When the band of the Si-O stretch of OH bonded to Si (the higher in wavenumber of 2 such; 3 modes per cell) at the reacting site after the step O-SiMe3* + Sn(NMe2)4 → O-Sn(NMe2)3* + SiMe3(NMe2) (earlier: SiMe3(NMe2) binds at O-H and loses NMe2 as HNMe2) on α-cristobalite SiO2(101) with 4.9 single silanols per nm² (1.6 nm² cell) is calculated with DFT (PBEsol) (remark: the product may have lower forms), the mean length of the bonds involved in the stretch is 1.619 Å.